Calculated properties

Within GLLB-SC, CuPt-ordered InGaP2 (space group R3m) (+3% biaxial strain in the (0001) plane, other dimensions held) is found to have an electron band mass of 0.10 mₑ. Experiment gives InGaP2 (partially ordered, R3m) an electron mass of 0.08 m_e (film, from linear shift of interface free-electron to acceptor line in GaAs/InGaP2 heterostructure, magneto-photoluminescence).
Within PBE, PtPdF8 (space group C2) (+1% uniaxial strain along [100]) (remark: doubtful: the k-points may have missed a band edge, or a crossing of bands) is found to have an electron band mass of 3.61 mₑ.